Relaxed structures from a DFT study of these cases:
- W on Ga's site with added H near the interface of amorphous HfO2 on amorphous InGaZnO4
- W on Ga's site near the interface of amorphous HfO2 on amorphous InGaZnO4

They can include metastable forms and reference structures, such as a clean host or a free molecule. Learned potentials proposed many of the starting structures, and made any amorphous part.

A periodic cell (Ga19HHf40In20O160WZn20, charge +4), relaxed in r2SCAN:
261
Lattice="11 0 0 0 11 0 0 0 26.3517" pbc="T T T"
O 7.867 1.039 0.084
O 6.042 8.396 0.09
In 1.734 9.325 0.206
O 4.451 5.647 0.426
O 5.209 0.068 0.476
Ga 0.9 4.333 0.671
O 3.451 8.286 0.652
In 9.579 2.129 0.812
Zn 5.271 1.986 0.929
O 10.421 5.58 0.876
O 0.255 7.953 1.144
Zn 6.962 7.461 1.508
O 7.646 9.742 1.527
O 7.195 5.414 1.554
In 4.888 9.551 1.836
In 9.729 9.55 1.789
In 1.966 1.035 1.891
O 0.778 2.805 1.928
O 0.818 10.273 1.916
O 1.854 5.359 1.996
In 3.614 6.624 2.041
Zn 7.283 0.565 2.063
O 3.702 2.2 2.171
Ga 8.991 5.487 2.159
O 8.777 7.407 2.201
O 6.474 2.359 2.537
O 9.221 3.661 2.548
Zn 6.088 4.223 2.547
Ga 0.681 6.788 2.517
O 9.243 0.906 2.616
Zn 2.98 3.836 2.827
O 5.326 7.675 2.77
O 3.313 10.482 2.916
O 2.07 7.785 3.229
O 5.918 10.793 3.423
O 4.606 4.905 3.529
Zn 4.457 1.09 3.649
Ga 1.754 9.616 3.572
Zn 8.144 2.488 3.74
In 0.088 3.838 3.663
O 10.473 5.945 3.659
O 10.178 9.274 3.894
O 1.313 0.547 4.128
O 7.718 5.835 4.36
In 8.979 7.6 4.357
In 10.193 0.363 4.461
O 1.957 3.835 4.505
In 5.703 6.751 4.588
Ga 6.816 10.184 4.881
O 10.218 2.554 5.041
O 7.107 8.401 5.074
O 8.204 0.408 5.262
O 7.22 3.059 5.347
O 3.663 6.481 5.316
O 3.905 2.012 5.377
O 1.921 9.27 5.528
In 3.587 4.393 5.604
Ga 7.537 4.772 5.846
In 2.126 0.743 6.04
Zn 5.636 2.143 6.1
Ga 2.809 7.809 6.122
O 5.933 0.005 6.33
O 5.883 5.407 6.396
O 10.061 7.591 6.35
O 10.959 10.947 6.409
Ga 10.762 2.882 6.728
Zn 0.308 9.1 6.707
Ga 7.783 0.911 7.016
O 0.353 4.605 6.991
O 4.392 8.401 6.972
O 8.858 5.314 7.138
O 1.423 6.958 7.338
W 10.546 6.169 7.409
Ga 4.802 10.111 7.471
O 1.135 1.954 7.577
Zn 5.424 6.892 7.557
O 9.307 2.226 7.709
O 3.357 4.277 7.694
O 3.128 10.848 7.685
O 6.571 2.156 7.826
O 8.514 10.615 8.099
H 7.824 6.928 8.187
In 10.481 0.465 8.355
Zn 2.556 5.882 8.597
O 7.088 7.421 8.577
O 0.635 9.617 8.809
In 8.011 3.299 9.011
Ga 4.717 4.271 9.028
Zn 2.233 2.391 9.107
O 4.577 6.151 9.142
O 10.268 6.452 9.142
O 5.654 10.369 9.071
Ga 2.407 10.075 9.266
In 7.52 9.372 9.39
Zn 5.666 1.286 9.575
O 4.157 2.636 9.665
O 6.394 4.433 9.928
O 3.532 8.835 10.061
O 2.262 0.568 10.297
O 10.309 0.418 10.387
O 7.38 1.844 10.361
O 2.188 5.836 10.457
O 9.185 3.986 10.579
In 6.165 6.613 10.585
O 9.15 8.892 10.616
Ga 10.866 9.511 10.65
O 1.342 2.918 10.782
Ga 9.575 5.795 10.786
O 6.351 8.724 11.059
Ga 4.812 9.844 11.109
Ga 2.797 7.423 11.25
O 1.189 8.356 11.273
O 5.089 0.651 11.43
O 8.061 6.478 11.508
In 8.642 0.819 11.61
Zn 0.819 1.055 11.609
In 3.483 1.918 11.665
Zn 6.755 3.348 11.729
Ga 1.575 4.51 11.673
O 10.886 5.43 11.98
O 4.504 6.805 11.966
O 3.337 3.952 12.251
O 10.973 10.066 12.55
In 9.746 3.474 12.645
In 8.43 8.459 12.574
O 3.994 9.418 12.752
O 10.443 1.576 12.926
Ga 4.353 5.257 12.933
O 7.824 2.304 12.977
O 7.905 10.523 12.984
O 6.092 4.579 13.119
Ga 0.85 8.508 13.135
O 2.31 1.116 13.214
O 2.004 6.845 13.296
O 10.239 7.624 13.54
Zn 5.361 8.325 13.49
O 0.861 3.928 13.568
Zn 7.514 5.874 13.9
O 7.056 7.68 13.852
Zn 10.028 10.794 14.006
O 9.154 4.837 14.055
Zn 3.155 10.465 14.13
Hf 0.09 5.867 14.178
Hf 7.142 1.016 14.592
Hf 1.172 2.152 14.582
O 1.747 8.97 14.736
O 5.341 2.216 14.83
O 4.186 5.567 14.756
Hf 2.956 7.269 15.23
O 4.652 8.347 15.326
O 0.397 0.367 15.446
Hf 5.511 4.16 15.378
O 8.665 10.877 15.383
O 10.468 2.741 15.582
O 1.551 5.862 15.689
O 5.875 10.882 15.741
O 7.958 2.382 15.815
O 2.473 2.709 15.928
O 7.094 5.239 15.913
O 10.108 6.011 15.993
O 3.097 10.956 15.992
Hf 9.099 4.239 16.181
Hf 9.663 1.137 16.556
Hf 4.468 1.341 16.552
Hf 1.253 9.855 16.736
Hf 5.872 9.051 16.797
O 7.579 8.09 16.891
O 4.829 3.672 17.101
O 2.407 7.921 17.105
O 10.823 8.289 17.118
Hf 0.609 6.434 17.434
O 0.05 4.223 17.507
Hf 1.942 3.404 17.768
O 5.153 7.392 17.831
O 10.484 10.675 17.776
O 5.849 1.383 18.034
O 8.445 4.649 17.98
Hf 6.924 6.175 18.028
Hf 9.088 8.806 18.122
O 3.412 2.043 18.334
O 9.306 2.016 18.307
O 2.226 10.276 18.37
O 5.103 9.875 18.531
O 7.987 10.462 18.498
O 2.196 5.272 18.57
O 0.987 2.135 18.935
Hf 3.558 8.458 18.978
Hf 5.253 3.118 19.133
O 8.198 7.215 19.177
Hf 9.989 3.762 19.259
O 5.922 5.072 19.3
O 10.626 6.057 19.268
Hf 9.713 0.439 19.66
O 1.646 7.798 19.668
Hf 6.341 0.217 19.752
Hf 2.566 0.777 19.773
O 10.014 9.042 19.936
O 6.878 2.411 20.152
O 4.599 1.243 20.416
Hf 1.424 5.832 20.404
O 8.718 4.722 20.499
O 4.262 7.478 20.586
O 3.044 9.87 20.609
O 0.55 0.172 20.657
O 9.717 2.222 20.76
O 4.207 3.825 20.75
O 0.489 4.088 20.767
O 8.149 0.133 20.917
Hf 9.286 6.615 20.891
Hf 0.793 9.122 21.049
O 6.015 9.87 21.435
O 2.328 1.988 21.451
Hf 4.653 5.678 21.608
Hf 7.613 3.483 21.668
O 0.167 7.028 21.729
O 7.957 7.795 21.829
Hf 0.428 2.257 21.853
O 2.557 5.919 22.038
O 6.551 5.202 22.124
Hf 4.203 9.208 22.239
Hf 4.18 2.312 22.311
Hf 7.931 9.737 22.378
O 2.095 8.676 22.606
O 10.099 9.526 22.567
O 4.058 0.199 22.835
O 8.977 5.602 22.84
O 6.218 2.421 22.873
O 5.089 7.362 23.056
O 8.774 2.852 23.219
O 4.185 4.275 23.191
O 0.626 0.809 23.454
O 0.473 3.393 23.513
Hf 7.279 6.688 23.497
Hf 1.548 6.962 23.477
O 8.535 0.087 24.026
O 7.273 8.718 24.102
O 3.325 2.109 24.315
Hf 9.75 4.372 24.294
Hf 10.43 10.4 24.353
Hf 7.364 1.953 24.532
O 3.985 9.242 24.486
O 6.145 0.282 24.563
O 0.105 6.007 24.596
O 2.968 6.336 24.736
O 5.901 5.807 24.804
Hf 4.156 0.216 24.855
O 0.623 8.606 24.892
Hf 1.249 2.042 24.987
Hf 4.045 4.308 25.158
O 8.494 6.33 25.245
Hf 4.617 7.41 25.24
O 8.312 3.545 25.579
O 5.629 3.059 25.723
Hf 7.291 9.996 25.773
O 10.841 0.764 25.935
O 10.792 3.321 25.885
Hf 10.163 7.237 25.873
O 9.328 9.234 25.915
O 2.305 3.679 26.011
O 2.421 0.366 26.126
Zn 6.956 4.83 26.086

A periodic cell (Ga19HHf40In20O160WZn20, charge +4), relaxed in r2SCAN:
261
Lattice="11 0 0 0 11 0 0 0 26.3517" pbc="T T T"
O 7.888 0.97 0.028
O 6.073 8.348 0.095
In 1.764 9.283 0.208
O 5.254 0.028 0.428
O 4.464 5.636 0.409
O 3.464 8.206 0.629
Ga 0.95 4.336 0.696
In 9.518 2.138 0.784
O 10.43 5.59 0.818
Zn 5.28 1.958 0.92
O 0.139 7.993 1.132
Zn 6.97 7.414 1.532
O 7.71 9.693 1.507
O 7.15 5.317 1.669
In 1.972 1.051 1.831
In 4.868 9.506 1.755
In 9.778 9.666 1.759
O 0.832 10.303 1.832
Zn 7.29 0.517 1.999
O 0.958 2.913 2.043
O 1.853 5.408 1.979
Ga 9.007 5.43 2.031
In 3.664 6.535 2.126
O 3.753 2.15 2.163
O 6.653 2.344 2.347
O 8.697 7.272 2.352
Ga 0.699 6.829 2.459
O 9.304 0.871 2.578
O 9.296 3.667 2.573
Zn 6.027 4.095 2.724
O 5.369 7.687 2.762
O 3.3 10.468 2.78
Zn 2.885 3.696 2.918
O 2.05 7.88 3.084
O 5.919 10.77 3.367
O 4.454 4.823 3.456
Ga 1.745 9.664 3.526
Zn 4.363 0.944 3.638
Zn 8.2 2.429 3.728
In 0.114 3.919 3.748
O 10.555 5.998 3.661
O 10.295 9.316 3.869
O 1.303 0.631 4.041
In 9.208 7.608 4.364
In 10.272 0.396 4.513
O 1.96 3.918 4.679
In 5.63 7.358 4.764
Ga 6.954 10.327 4.78
O 3.594 6.775 4.928
O 7.347 8.554 4.942
O 6.867 3.234 4.982
O 10.186 2.626 5.085
O 8.251 0.631 5.194
O 3.847 1.775 5.327
O 2.204 9.516 5.393
In 3.607 4.779 5.548
O 8.451 6.053 5.635
Ga 7.239 4.685 5.934
In 2.124 0.717 6.011
Zn 5.533 2.096 6.032
Ga 3.023 8.04 6.047
O 5.704 5.673 6.099
O 6.052 0.03 6.272
O 0.115 10.801 6.441
O 9.894 7.938 6.747
O 4.826 8.418 6.664
Ga 10.664 3.1 6.781
H 9.272 8.683 6.928
Ga 7.789 0.898 7.048
O 10.478 4.958 7.05
Zn 0.677 8.983 7.002
O 1.927 7.518 7.391
Ga 4.895 10.13 7.389
O 1.084 2.11 7.486
W 9.198 6.203 7.533
Zn 5.801 6.942 7.643
O 6.538 2.197 7.692
O 9.298 2.182 7.726
O 3.404 4.573 7.673
O 7.916 4.8 7.727
O 3.195 10.76 7.697
O 8.615 10.43 7.834
O 7.65 7.377 8.107
In 10.491 0.466 8.309
Zn 2.599 6.215 8.575
O 0.702 9.69 8.939
Zn 2.221 2.507 8.983
O 5.754 10.308 8.978
In 7.956 3.199 9.122
Ga 4.674 4.361 9.089
O 4.843 6.256 9.145
O 9.813 6.256 9.213
In 7.604 9.257 9.238
Ga 2.478 10.145 9.334
Zn 5.675 1.275 9.47
O 4.114 2.665 9.539
O 7.572 1.369 9.967
O 3.578 8.888 10.118
O 2.255 0.719 10.249
O 6.274 4.306 10.159
O 10.305 0.401 10.387
O 2.255 6.033 10.439
O 9.163 8.807 10.531
O 1.224 3.107 10.579
Ga 10.835 9.54 10.676
In 6.149 6.577 10.781
O 8.928 3.901 10.869
Ga 9.46 5.707 10.945
O 6.42 8.682 10.951
Ga 4.935 9.848 11.086
O 5.111 0.682 11.289
Zn 0.755 1.351 11.386
Ga 2.814 7.562 11.386
Ga 1.573 4.631 11.528
O 1.294 8.663 11.473
In 8.563 0.726 11.602
In 3.519 1.936 11.597
O 8.006 6.465 11.702
Zn 6.855 3.581 11.881
O 10.911 5.433 11.973
O 3.31 4.001 12.136
O 4.491 6.843 12.084
In 8.486 8.551 12.591
O 10.387 9.771 12.621
In 9.733 3.364 12.802
O 4.114 9.492 12.755
O 10.493 1.476 12.877
O 7.774 2.266 12.904
Ga 4.275 5.263 12.998
O 7.591 10.555 12.96
O 2.343 1.159 13.166
Ga 0.704 8.471 13.229
O 6.056 4.683 13.255
O 2.008 6.832 13.299
O 0.84 3.855 13.557
O 10.211 7.452 13.621
Zn 5.444 8.442 13.575
O 7.135 7.809 13.932
Zn 7.556 5.994 14.019
O 9.124 4.81 14.096
Zn 3.156 10.486 14.091
Zn 10.096 10.885 14.064
Hf 0.105 5.768 14.213
Hf 7.084 0.965 14.563
Hf 1.229 2.128 14.588
O 1.716 8.997 14.71
O 5.317 2.221 14.842
O 4.12 5.525 14.825
Hf 2.941 7.267 15.228
O 8.648 10.887 15.338
Hf 5.521 4.167 15.408
O 4.639 8.328 15.354
O 0.407 0.371 15.458
O 10.451 2.715 15.539
O 1.551 5.85 15.708
O 5.848 10.858 15.745
O 7.936 2.388 15.776
O 2.491 2.729 15.943
O 7.093 5.266 15.962
O 10.106 5.964 16.031
O 3.069 10.978 15.957
Hf 9.072 4.211 16.216
Hf 9.629 1.136 16.549
Hf 4.458 1.337 16.561
Hf 1.246 9.846 16.745
Hf 5.875 9.028 16.823
O 7.571 8.048 16.922
O 4.857 3.681 17.145
O 2.393 7.93 17.092
O 10.814 8.275 17.117
Hf 0.596 6.42 17.446
O 0.04 4.178 17.516
Hf 1.935 3.391 17.789
O 10.474 10.669 17.753
O 5.145 7.379 17.852
O 5.846 1.368 18.033
O 8.414 4.615 18.017
Hf 6.914 6.16 18.077
Hf 9.084 8.783 18.132
O 3.409 2.029 18.337
O 9.295 2.003 18.304
O 2.231 10.274 18.361
O 5.097 9.865 18.534
O 7.976 10.44 18.471
O 2.19 5.261 18.568
O 0.98 2.112 18.949
Hf 3.549 8.451 18.985
Hf 5.253 3.102 19.15
O 8.206 7.197 19.204
Hf 9.988 3.737 19.275
O 10.619 6.031 19.271
O 5.888 5.099 19.391
Hf 6.348 0.204 19.749
Hf 9.731 0.415 19.656
O 1.641 7.781 19.66
Hf 2.569 0.762 19.785
O 10.023 9.068 19.924
O 6.886 2.397 20.149
O 4.605 1.227 20.411
Hf 1.429 5.814 20.407
O 8.723 4.694 20.518
O 4.272 7.486 20.592
O 3.045 9.853 20.603
O 0.559 0.157 20.66
O 4.178 3.793 20.742
O 9.716 2.199 20.774
O 0.491 4.072 20.774
O 8.159 0.107 20.896
Hf 9.294 6.575 20.92
Hf 0.796 9.109 21.059
O 6.027 9.849 21.424
O 2.327 1.971 21.454
Hf 4.69 5.651 21.564
Hf 7.625 3.448 21.683
O 0.179 7.006 21.726
O 7.971 7.764 21.834
Hf 0.43 2.245 21.865
O 2.584 5.902 22.016
O 6.57 5.164 22.136
Hf 4.22 9.164 22.235
Hf 4.183 2.294 22.31
Hf 7.937 9.714 22.364
O 2.116 8.649 22.594
O 10.125 9.494 22.556
O 4.053 0.164 22.817
O 6.222 2.384 22.854
O 8.991 5.578 22.86
O 5.113 7.313 23.048
O 4.208 4.254 23.171
O 8.761 2.856 23.267
O 0.642 0.798 23.444
O 0.452 3.374 23.535
Hf 7.279 6.654 23.509
Hf 1.575 6.934 23.467
O 8.548 0.068 23.971
O 7.271 8.69 24.083
O 3.336 2.092 24.297
Hf 9.746 4.371 24.347
Hf 10.436 10.395 24.337
O 6.159 0.246 24.515
Hf 7.348 1.93 24.536
O 4.013 9.201 24.481
O 0.121 5.993 24.569
O 2.987 6.284 24.712
Hf 4.167 0.184 24.826
O 5.929 5.76 24.821
O 0.657 8.594 24.876
Hf 1.255 2.027 24.988
Hf 4.049 4.284 25.138
O 8.506 6.307 25.258
Hf 4.627 7.356 25.258
O 5.64 3.016 25.69
O 8.316 3.522 25.652
Hf 7.297 9.957 25.741
Hf 10.173 7.256 25.817
O 9.33 9.231 25.849
O 10.83 0.771 25.921
O 10.822 3.307 25.944
O 2.32 3.652 26
O 2.43 0.344 26.083
Zn 6.868 4.746 26.183

A periodic cell (Ga19HHf40In20O160WZn20, charge +4), relaxed in r2SCAN:
261
Lattice="11 0 0 0 11 0 0 0 26.3517" pbc="T T T"
O 7.79 1.059 0.063
O 5.942 8.373 0.099
In 1.642 9.359 0.164
O 5.2 0.027 0.381
Ga 0.74 4.429 0.525
O 3.363 8.262 0.571
O 10.164 5.576 0.728
In 9.523 2.051 0.819
Zn 5.251 1.945 0.933
O 0.051 7.968 1.143
O 4.284 4.893 1.436
O 7.555 9.697 1.523
Zn 6.97 7.551 1.571
O 7.163 5.487 1.654
O 1.65 5.561 1.71
In 4.896 9.558 1.793
In 1.926 1.016 1.883
O 0.854 2.888 1.863
In 9.641 9.486 1.909
O 0.787 10.234 1.891
In 3.457 6.716 2.018
Zn 7.288 0.568 2.098
O 3.701 2.099 2.172
Ga 8.963 5.476 2.168
Zn 2.861 3.846 2.313
O 6.53 2.399 2.416
Zn 5.853 4.245 2.432
O 9.309 0.67 2.498
O 9.198 3.596 2.53
Ga 0.552 6.835 2.511
O 8.692 7.409 2.496
O 5.233 7.654 2.735
O 3.299 10.437 2.821
O 1.981 7.764 3.21
O 5.885 10.813 3.378
Ga 1.759 9.625 3.517
In 0.109 3.792 3.65
O 10.41 5.842 3.59
Zn 4.369 1.023 3.694
Zn 7.98 2.667 3.755
O 1.297 0.554 4.072
O 2.094 4.113 4.138
O 10.331 9.153 4.085
O 5.536 4.622 4.331
In 10.201 0.363 4.434
In 5.821 6.828 4.542
In 9.055 7.417 4.654
Ga 6.793 10.185 4.833
O 10.212 2.471 4.949
O 7.16 8.43 4.994
O 7.663 5.865 5.067
O 8.277 0.217 5.235
O 3.794 6.421 5.165
In 3.703 4.266 5.329
O 3.763 1.924 5.367
O 2.121 9.321 5.384
O 7.239 2.645 5.511
Ga 6.896 4.406 5.92
Ga 2.985 7.82 5.972
In 2.075 0.708 6.061
Zn 0.259 9.021 6.07
O 5.848 0.012 6.225
Zn 5.393 2.051 6.371
O 10.473 7.319 6.38
O 0.054 10.883 6.434
O 10.585 4.721 6.615
Ga 10.601 2.87 6.679
O 4.622 8.385 6.694
Ga 7.793 0.956 6.882
O 5.148 4.141 6.912
O 1.173 2.193 7.34
O 1.836 7.347 7.404
Ga 4.769 10.09 7.376
O 7.837 4.676 7.575
W 0.328 6.058 7.573
O 9.307 2.052 7.713
Zn 5.603 7.182 7.728
O 3.074 10.727 7.683
O 6.571 1.939 7.942
H 7.841 5.609 7.88
O 8.4 10.528 8.01
O 1.716 4.977 8.096
In 10.328 0.232 8.359
O 7.234 7.158 8.636
Zn 2.105 3.073 8.774
Ga 4.99 4.194 8.828
O 4.652 6.024 8.925
Zn 2.859 6.697 9.043
O 5.663 10.098 8.955
In 8.011 3.193 9.075
O 10.404 6.257 9.09
O 0.502 9.617 9.063
O 4.001 2.705 9.22
In 7.572 9.107 9.253
Ga 2.299 10.05 9.272
Zn 5.748 1.077 9.455
O 3.417 8.679 9.888
O 6.371 4.322 10.105
O 2.151 0.48 10.383
O 10.183 0.566 10.471
O 7.311 1.762 10.487
O 1.447 3.123 10.59
O 9.259 3.86 10.59
In 6.375 6.475 10.559
Ga 9.712 5.658 10.761
O 2.291 6.163 10.772
O 9.004 9.254 10.791
Ga 4.826 9.645 10.853
Ga 10.845 9.68 10.859
O 6.363 8.615 11.013
O 5.015 0.46 11.131
Zn 0.704 1.46 11.204
In 3.494 1.829 11.306
O 8.28 6.464 11.528
In 8.368 0.405 11.605
Ga 1.807 4.605 11.643
O 1.263 8.696 11.575
Ga 2.876 7.664 11.717
Zn 6.826 3.128 11.846
O 3.617 3.829 11.966
O 10.986 5.241 12.006
O 4.732 6.674 11.96
O 3.941 9.129 12.527
In 9.836 3.32 12.585
Ga 4.554 5.092 12.825
In 8.6 8.524 12.811
O 10.452 9.936 12.789
O 8.18 2.085 12.994
O 0.188 1.817 13.061
O 6.24 4.378 13.184
O 2.945 1.061 13.255
Zn 5.488 8.119 13.295
Ga 0.737 8.575 13.343
O 7.657 10.477 13.281
O 2.043 6.925 13.444
O 1.515 4.139 13.515
O 10.322 7.441 13.593
Zn 7.69 5.743 13.694
O 7.177 7.547 13.838
O 9.381 4.7 14.047
Zn 10.678 0.232 14.112
Zn 3.354 10.314 14.082
Hf 0.237 5.729 14.176
Hf 1.905 2.37 14.353
O 4.202 5.529 14.617
Hf 7.654 0.954 14.808
O 1.782 9.009 14.819
O 4.678 8.263 15.124
O 5.938 2.27 15.158
Hf 2.997 7.173 15.279
O 9.33 0.109 15.48
Hf 5.483 4.201 15.451
O 0.981 0.433 15.583
O 3.36 2.878 15.738
O 7.156 5.252 15.693
O 8.805 2.521 15.762
O 0.625 2.892 15.806
O 1.648 5.681 15.828
O 10.19 6.07 15.953
O 3.799 10.668 15.95
O 6.402 10.879 15.96
Hf 8.991 4.466 16.232
Hf 4.737 1.28 16.53
Hf 10.367 1.463 16.732
Hf 5.68 9.114 16.684
Hf 1.125 9.741 16.779
O 7.359 8.087 16.948
O 2.282 7.884 17.112
O 10.687 8.27 17.174
Hf 1.882 3.447 17.386
O 5.317 4.364 17.393
Hf 0.548 6.431 17.458
O 10.78 4.229 17.588
O 4.896 7.426 17.788
O 10.489 10.673 17.846
O 8.171 4.706 18.025
O 5.92 1.528 18.11
Hf 6.607 6.182 18.112
Hf 8.911 8.766 18.133
O 3.477 2.292 18.207
O 2.298 10.282 18.242
O 1.027 1.917 18.341
O 9.279 2 18.353
O 2.038 5.185 18.533
O 5.067 9.928 18.528
O 7.922 10.423 18.631
Hf 3.454 8.512 18.955
Hf 5.199 3.263 19.166
O 8.008 7.226 19.199
Hf 9.741 3.831 19.308
O 10.522 6.085 19.291
Hf 9.551 0.451 19.638
Hf 2.514 0.863 19.574
Hf 6.252 0.234 19.749
O 5.751 5.391 19.723
O 1.576 7.784 19.668
O 9.901 8.838 19.982
O 6.806 2.614 20.205
O 4.512 1.303 20.334
Hf 1.31 5.76 20.38
O 0.428 0.186 20.55
O 8.591 4.853 20.582
O 4.181 7.641 20.626
O 2.888 9.966 20.573
O 4.057 3.873 20.732
O 0.402 3.995 20.659
O 9.625 2.234 20.766
Hf 9.199 6.773 20.86
O 8.014 0.207 20.976
Hf 0.705 9.135 21.025
O 2.204 1.994 21.274
O 5.905 9.909 21.436
Hf 4.6 5.755 21.513
Hf 0.325 2.196 21.825
Hf 7.49 3.607 21.765
O 0.097 6.98 21.762
O 7.843 7.832 21.92
O 2.493 5.94 21.994
Hf 4.051 2.342 22.223
Hf 4.071 9.285 22.166
O 6.383 5.23 22.343
Hf 7.789 9.816 22.418
O 9.995 9.543 22.546
O 1.995 8.665 22.58
O 3.961 0.28 22.771
O 6.077 2.464 22.859
O 8.823 5.607 22.931
O 4.989 7.389 23.068
O 8.669 2.821 23.223
O 4.052 4.285 23.156
O 0.56 0.793 23.427
O 0.368 3.373 23.472
Hf 7.154 6.748 23.521
Hf 1.487 6.936 23.454
O 8.456 0.082 24.035
O 7.042 8.775 24.112
O 3.181 2.151 24.229
Hf 9.668 4.331 24.254
Hf 10.337 10.394 24.34
O 3.847 9.369 24.41
O 6.083 0.281 24.469
Hf 7.21 2.003 24.535
O 0.013 5.996 24.574
Hf 4.104 0.335 24.799
O 2.925 6.368 24.842
O 0.55 8.602 24.872
Hf 1.165 2.038 24.965
Hf 3.988 4.274 25.065
O 5.574 5.796 25.128
Hf 4.515 7.608 25.118
O 8.27 6.525 25.294
O 8.148 3.644 25.515
O 5.459 2.9 25.614
Hf 10.051 7.275 25.816
Hf 7.2 10.03 25.765
O 10.797 0.736 25.918
O 10.659 3.274 25.869
O 2.18 3.748 25.904
O 9.226 9.249 25.88
O 2.377 0.4 26.096
Zn 7.031 5.043 26.14
